Calculated properties

Calculations on the reaction O-H* + O-InMe2* → (O)2InMe* + CH4 (later ligand exchange; following O-H* + InMe3 → O-InMe2* + CH4; the grafted In is bonded to one O and one OH of the surface) on hydroxylated wurtzite ZnO(0001) (5.6 bridging OH nm⁻²) (1.08 nm² slab cell) with transition-state theory on RPBE//r²SCAN+rVV10 (remark: r2SCAN+rVV10 missed its lab check on barriers; may be largely strain; the polar slab has an unscreened field) yield a log10 k_int (k_int in s⁻¹, from an intermediate) at 100 °C of -1.4, a log10 k_int (k_int in s⁻¹, from an intermediate) at 200 °C of 1.6, a log10 k_int (k_int in s⁻¹, from an intermediate) at 300 °C of 3.6 and a log10 k_int (k_int in s⁻¹, from an intermediate) at 400 °C of 5.0. With r²SCAN+rVV10, we obtain for the reaction Sr* + 2 F* + 2 Hdmae(g) → Sr vacancy + Sr(dmae)2(g) + 2 HF(g) (dmae = 2-dimethylaminoethoxide) at a top Sr atom (originally bonded to 7 F) on SrF2(111) (1.29 nm² cell) (remark: this method missed its lab check on which materials etch) a ΔE_rxn per atom removed (overall reaction) of 7.39 eV. With B3LYP-D4/C-PCM with 12 explicit outer waters, we obtain for aqueous-phase [Pb(C2H7O7P2)(H2O)4]+ (pentagonal pyramidal, singlet, ligand bound by 2 phosphoryl O, protonated at alcohol O and phosphoryl O ×3; ligand, in any protonation state: 1-hydroxyethane-1,1-diphosphonate) a ⟨r(Pb–O_phosphoryl)⟩ of 2.557 Å, a mean lead–oxygen distance for inner-sphere water ligands of 2.692 Å, a number of solute–outer water hydrogen bonds with the solute as donor of 10 and a hydrogen-bond number NHB (donor: outer waters, acceptor: solute) of 9. With rev-vdW-DF2, we obtain for the reaction Cu(acac)* + H* → Cu* + Hacac* on Al/Cu-terminated θ-CuAl2(101) (Hacac: acetylacetone (enol), acac: acetylacetonate) (remark: this method puts whole depositions too far uphill) a reaction energy for separately adsorbed reactants and products of 0.75 eV. With PBEsol on HSE06 geometries, we obtain for Be on Al's site next to Sc on Al's site in wurtzite AlN [P63mc] (charge +1, spin 1, about C1 symmetry, nucleus: Al with 4 N at 1.87 to 1.90 Å, 1.89 Å from the atom with the most spin) (remark: not a gapped ground state in this method; the isotropic part lacks core polarization) an a_iso(²⁷Al) of -11.1 MHz and a ²⁷Al dipolar hyperfine coupling b (A∥ = a_iso + 2b) of 0.42 MHz. Calculations on the step N2H4* + Cl* → NH2NH* + HCl* on Mo(321) with a preadsorbed Cl coverage of 7.2 nm⁻² (simulation cell of 1.11 nm² in the surface plane) with RPBE//rev-vdW-DF2 (remark: the barrier may be too high, as the path starts above the reactants' lowest state; it binds differently on the clean surface; the clean surface's value is doubtful) yield a transition-state destabilization relative to the clean surface, both energies referenced to the gas (positive = less stable) of 1.19 eV. Calculations on splitting of Si(CH3)2(OH)–OSi(OH)3 (a cluster mimicking low-k organosilica) at the Si–O bond by H2PO4⁻ under aqueous conditions (3 additional explicit water molecules, 1 M etchant, associative mechanism) with ωB97M-V/SMD//B3LYP-D4 (remark: this method missed its lab check; in ωB97M-V/SMD it lies below a neighboring minimum, so is no barrier from that side) yield a first transition-state free energy with respect to infinitely separated reactants (silicon–oxygen bond formation and hydrogen transfer, 25 °C) of 81.7 kJ mol⁻¹. Calculations on a rearranged form of amorphous Si3N4 with F and NH, after replacing 3.4 N per nm² by 3 F each (lateral cell area of 1.16 nm²) with r²SCAN+rVV10 (remark: a rebuilt layer, which a real surface needn't reach; from a provisional projection; one patch of a glass that a learned potential made) yield an initial mean ICOHP of the Si–N back bonds that survive modification, for surface Si that ends up lifted and bonded to 2 added F of -8.42 eV and an ICOHP_avg of retained Si–N back bonds following the modification step (lifted surface Si coordinated by 2 introduced F) of -8.27 eV. Calculations on Si on Hf's site next to W on Hf's site in monoclinic HfO2 [P21/c] (charge +1, spin 1/2, about C1 symmetry, nucleus: O with 1 W at 1.99 Å and 2 Hf at 2.10 to 2.14 Å, 1.99 Å from the atom with the most spin) with r²SCAN on HSE06 geometries yield a CQ(¹⁷O) of -2.50 MHz and a Voronoi atomic spin population ρ of 0.043 electrons. Calculations on gaseous PbMe4 (name: tetramethyllead) with binary-encounter-Bethe (BEB) theory on G0W0 levels//ωB97X-D3(BJ) (remark: not checked against measurements; too low, as an outer core shell is left out) yield a 70 eV total electron ionisation (EI) cross-section of 17.8 Å², a 100 eV total electron ionisation (EI) cross-section of 16.9 Å², a 200 eV total electron ionisation (EI) cross-section of 12.9 Å², a 500 eV total electron ionisation (EI) cross-section of 7.31 Å² and a 1000 eV total electron ionisation (EI) cross-section of 4.37 Å². With r²SCAN, we obtain for wurtzite CdS (P6₃mc) with an Cl-for-S substitution of 6.25%, 1.2×10²¹ per cm³ (ordered doping with neutral centers, lattice parameters constrained to undoped r2SCAN+rVV10 values, excluding spin-orbit coupling) (remark: not checked against measurements) a shift of the valence band maximum on doping, referenced to the host atomic cores of -0.045 eV, a remaining spectral weight at the top of the valence band of 86 %, a Cl character of the VBM of 0.3 %, a ΔE_CBM (doped minus undoped, host cores aligned) of -0.149 eV, a CBM spectral weight of 98 % and a Cl-projected weight of the conduction-band edge of 2.3 %. With r²SCAN+rVV10, we obtain for a vacant O site near the interface between SiO2 and relaxed Si0.25Ge0.75(001) (0.1 Å into the Si0.25Ge0.75 from interface 1, total charge 0, reaction: Si-Si + H2 → Si-H + H-Si) (remark: one path at one site in one model; may include a change elsewhere in the stack; not checked against measurements) an Ea,rev of 1.97 eV. With r²SCAN, we obtain for SiC [F-43m] (in shear on (110) along [001], other stresses relaxed) an ε⊥ (normal to the slip plane) at shear strain γ = 21% of 2.5 %, an ε⊥ (normal to the slip plane) at shear strain γ = 24.5% of 4.0 %, an ε⊥ (normal to the slip plane) at shear strain γ = 25.7% of 4.8 %, an ε⊥ (normal to the slip plane) at shear strain γ = 26.2% of 5.2 %, an ε⊥ (normal to the slip plane) at shear strain γ = 27.1% of 6.0 % and an ε⊥ (normal to the slip plane) at shear strain γ = 28% of 7.1 %. With r²SCAN molecular dynamics, we obtain for the recoil ejection of H from the surface of GaAs(100)-(2×2), ending in As dimers with one H each (kick along the outward normal to the H atom, which has 1 H-As bond to the surface and is outermost, 1.28 nm² cell at 0 K, one trajectory after a recoil of 3.245 eV) a magnetisation integrated within the H's atomic spheres at t = 2.31 fs of 0.00 μB, a magnetisation integrated within the H's atomic spheres at t = 5.51 fs of 0.25 μB, a magnetisation integrated within the H's atomic spheres at t = 10.48 fs of 0.34 μB and a magnetisation integrated within the H's atomic spheres at t = 17.6 fs of 0.37 μB. With HSE, we obtain for interstitial F at the Σ3 (111)[1-10] symmetric tilt grain boundary in diamond-cubic Si (charge number +1, interfacial solute concentration of one atom per 1.16 nm^2) (remark: not checked against measurements; no finite-size charge correction) a minimum segregation energy over all sites, relative to an interstitial site in bulk Si (negative if bound) of -0.09 eV. Calculations on Hg incorporated on the Ga sublattice (Hg_Ga) in gallium(III) phosphide (GaP) (charge 0, spin 1/2, about Cs symmetry, nucleus: Hg with 4 P at 2.47 to 2.54 Å, part of the defect, 2.54 Å from the atom with the most spin) with HSE (remark: probably depends on the cell's size; sensitive to the k-mesh) yield a Voronoi atomic spin population ρ of 0.052 electrons, an integrated s spin density inside the atomic PAW sphere of -0.005 electrons, a p-projected spin magnetization within the atom's PAW sphere of 0.023 electrons and a Nd↑ − Nd↓ in the atom's PAW sphere of 0.024 electrons. With harmonic transition-state theory on optB88-vdW//rev-vdW-DF2, we obtain for the reaction Si3H8* → SiH3SiH2* + SiH3* on Si-terminated NbSi2(10-12) precovered with 3.9 N(CH3)2 per nm² (1.53 nm² cell) (remark: the same calculation in rev-vdW-DF2 missed its lab check on clean surfaces' barriers; an adsorbed state may be short-lived; it may split as it lands; the surface itself rearranges; the layer rearranges into a higher form than its reference, and a lower one may exist; only an estimate, as no saddle converged) a log10 k_fwd (s⁻¹) at 200 °C of -3.3, a log10 k_fwd (s⁻¹) at 300 °C of -1.3 and a log10 k_fwd (s⁻¹) at 400 °C of 0.2. Calculations on Ta(NH)I3* → Ta(HI)NI2* on the N-terminated ε-TaN(10-11) surface with harmonic transition-state theory on optB88-vdW//rev-vdW-DF2 (remark: the same calculation in rev-vdW-DF2 missed its lab check on barriers; a pose with a barely broken bond is lower; the path's real top is probably higher; only an estimate, as no saddle converged) yield a log10 k_fwd (s⁻¹) at 200 °C of 6.4, a log10 k_fwd (s⁻¹) at 300 °C of 7.7 and a log10 k_fwd (s⁻¹) at 400 °C of 8.6. With rev-vdW-DF2, we obtain for AlH(dmap) adsorbed on Al-terminated Ni2Al3(10-11) (dmap: 1-dimethylamino-2-propoxide) an internal C-O bond length of the adsorbate of 1.44 Å, an internal Al-N bond length of the adsorbate of 2.09 Å, an internal C-N bond length of the adsorbate of 1.48 Å and an internal Al-H bond length of the adsorbate of 1.72 Å. Calculations on F on O's site next to Ge on Si's site in α-quartz SiO2 [P3221] (in its lowest form at each charge) with HSE (remark: not checked against measurements) yield a variation in defect formation energy with Fermi level at the top of the valence band, charge state -1, isotropic volume change of -1.5% of 16 meV, a variation in defect formation energy with Fermi level at the top of the valence band, charge state -1, isotropic volume change of +1.5% of -14 meV, a change in defect formation energy at -2% biaxial strain in the (001) plane for charge state -1, with the Fermi level at the VBM of 51 meV, a change in defect formation energy at +2% biaxial strain in the (001) plane for charge state -1, with the Fermi level at the VBM of -42 meV, a strain-induced shift in formation energy for the lowest-energy defect orientation, uniaxial stress along [100], -1% strain, q = -1, EF = E_VBM of -4 meV and a strain-induced shift in formation energy for the lowest-energy defect orientation, uniaxial stress along [100], +1% strain, q = -1, EF = E_VBM of -35 meV. Calculations on a Ga atom (bonded to 5 O; 3.90 Å from the defect) at an O vacancy holding one H (charge +1; as H on metal; the missing O was bonded to 1 In and 2 Zn; nearest metals Zn at 1.9 Å, In at 1.9 Å, Zn at 1.9 Å, Ga at 3.5 Å and Ga at 3.7 Å) in a-In–Ga–Zn–O with cation ratio In:Ga:Zn = 1:2:1 with HSE06 on r²SCAN geometries (remark: such values missed their lab check; a learned potential made the glass; includes a lasting rearrangement of the glass) yield a C_Q (e²qQ/h) of ⁷¹Ga of -11.9 MHz. Calculations on a Ga dangling bond with three N back-bonds plus an added O atom near the interface between Si3N4 and the polar faces of GaN (in the GaN, 0.6 Å away from interface 1 with Si3N4, gallium face (0001)) with HISS (remark: one site in one model; the site was built around H, so may be tight; a lower structure may be missing; the passivant also bonds to other atoms; the defect moves or rebonds away from this site; not checked against measurements) yield a binding energy of O relative to a free O atom (positive if bound), charge state +1 before and after binding of 4.32 eV, a binding energy of O relative to a free O atom (positive if bound), charge state 0 before and after binding of 5.43 eV, a binding energy of O relative to a free O atom (positive if bound), charge state -1 before and after binding of 8.31 eV, a binding energy with respect to free atomic oxygen (positive if favorable) for a Fermi level at the GaN valence band edge of 4.32 eV, an O binding energy relative to the gas-phase atom (positive when bound, EF midway between the VBM and CBM of GaN) of 5.70 eV and an energy released on binding a free O atom with the Fermi level at the bottom of the GaN conduction band of 8.31 eV. Calculations on the reaction MgCl2(en)* + 2 H* (on O) → Mg vacancy holding 2 H + MgCl2(en)(g) (en = ethylenediamine) at a top Mg atom (originally bonded to 5 O) on unpassivated MgO(100) surface (lateral cell area of 1.41 nm²) with HSE06-D3(BJ)//r²SCAN+rVV10 (remark: not checked against measurements; a state may be metastable) yield an E_des(etch product) of 3.23 eV. With r²SCAN, we obtain for V_O + H near the interface of a-Al2O3 on a-SiO2 (in the amorphous Al2O3, 2.6 Å away from interface 1) (remark: one site in one model; includes a wider rearrangement of the stack; a lower structure may be missing; not checked against measurements) a H binding energy relative to interstitial H 2.1 Å into a-Al2O3, positive if bound, EF at midgap of a-Al2O3 of 0.97 eV. Calculations on an O atom (bonded to 2 In and 1 Ga; 3.03 Å from the defect) at an O vacancy (charge 0; the missing O was bonded to 3 In; nearest metals In at 1.6 Å, In at 2.2 Å, In at 2.6 Å, In at 2.8 Å and Ga at 3.0 Å) in a-In-Ga-O (cation ratio In:Ga = 3:1) with HSE06 on r²SCAN geometries (remark: such values missed their lab check; a learned potential made the glass) yield a nuclear quadrupole coupling constant C_Q of ¹⁷O of 5.00 MHz. With r²SCAN, we obtain for a free-standing 0.76 nm thick (111) film of CoSi [P213] (12 atomic layers, unlike faces with the top one Co-terminated and cut 0.71 Å above the next Si layer, with 3 H atoms/nm² adsorbed in an ordered layer on the top face) (remark: magnetic here, unlike the bulk, perhaps spuriously; functionals differ widely on its moments) a density of states at the Fermi energy per conductor atom of 0.106 states/(eV atom). With r²SCAN+rVV10, we obtain for the band of the up-and-down vibration of H bonded to three Rh (one mode per cell) at the reacting site before the step F* + H* → HF (earlier: HF dissociates at a bond to H) on pristine Rh(111) slab (lateral cell size 1.0 nm²) (remark: such values missed their lab check in r2SCAN+rVV10) an ω_harm of 1127 cm^-1 and a harmonic band position after H → D exchange of 798 cm^-1. Calculations on W_Ga accompanied by added H near the interface of an a-SiO2 layer on a-InGaZnO4 (model #2) (in the amorphous InGaZnO4, 1.8 Å away from interface 1) with HSE (remark: one site in one model; a metastable level; the glass itself may hold the carrier; the passivant doesn't stay bonded at the defect; includes a wider rearrangement of the stack; an unsure charge correction; not checked against measurements) yield a trap energy ET − EV for the +3/+2 transition, with respect to the a-InGaZnO4 valence band of 2.32 eV. Calculations on an O atom (bonded to 1 Hf at 2.05 Å and 2 W at 2.07 to 2.14 Å; 0.1 Å from the defect's centre; 1.4 Å outside the electrode's outer plane that the polarization points away from) at an O vacancy (1.4 Å outside the electrode's outer plane that the polarization points away from) in a stack of W(001)/o-Hf0.5Zr0.5O2/W(001) capacitor with an excess of 6.0 O/nm² with LAK ΔSCF on r²SCAN geometries (remark: atoms' shifts narrowly missed their lab check; one small model of the interface; the stack has a lower, rebuilt form; atoms move off their sites; the defect has rebonded away from its first site; the oxide's binding energies are probably too high) yield an O 1s XPS peak position in binding energy (EF = 0, calibrated to one measured peak) of 530.47 eV. With r²SCAN+rVV10, we obtain for the reaction Si-H + HBr → Si-Br + H2 of one molecule with one Si-H bond in hydrogenated amorphous silicon carbon nitride (SiCN:H) with 21 at.% H (model composition Si46N32C26H28) (at one 1.49 Å bond picked for a low transition state, with the attacked Si bonded to H at 1.49, N at 1.81, C at 1.94 and C at 2.13 Å, and the leaving H to 1 Si) (remark: this method missed its lab check on reaction energies; the glass is a bond-switching model; this glass's gap and easiest reactions may be those of defects) a reaction energy (relative to the gas-phase molecule and pristine glass, by-product in the gas phase, negative if exothermic) of -0.80 eV. With HSE06 on r²SCAN geometries, we obtain for an O atom (bonded to 1 In and 3 Zn; 2.61 Å from the defect) at interstitial H (charge -1; as H on metal; nearest metals Zn at 1.6 Å, Zn at 2.4 Å, Zn at 2.4 Å, Zn at 2.7 Å and Zn at 3.2 Å) in amorphous In-Zn oxide (In:Zn = 1:3) (remark: such values missed their lab check; a learned potential made the glass; usually not the lowest form at this charge; includes a lasting rearrangement of the glass; the sign means little, as η is near 1) a nuclear quadrupole coupling constant C_Q of ¹⁷O of -1.96 MHz. Calculations on a single Ga adatom on bare RuAl(110) with rev-vdW-DF2 (remark: the same calculation in r2SCAN+rVV10 missed its lab check on metal adatoms) yield an adsorption energy referenced to the isolated gas-phase atom (negative if bound) of -3.695 eV.